| formula | space group | system | functional | remark | electron affinity (EA) [eV] | measured |
|---|---|---|---|---|---|---|
| ordered GaTe₀.₅Se₀.₅ | - | neutral Se monovacancy in a sheet, calculated in a cell of 36 atoms | PBE+D3(BJ) | doubtful | 4.34 | - |
| PbS | - | two-dimensional crystal | DFT (PBE) | - | 2.82 | - |
| thortveitite-type Y₂Si₂O₇(110) slab | - | thickness t = 16.1 Å | DFT (PBEsol) | - | 2.11 | - |
| anatase HfO2 | I41/amd | (100) surface, 6.0 Å film | DFT (PBE) | - | 2.26 | HfO2 (phase not stated): electron affinity 2.5 eV |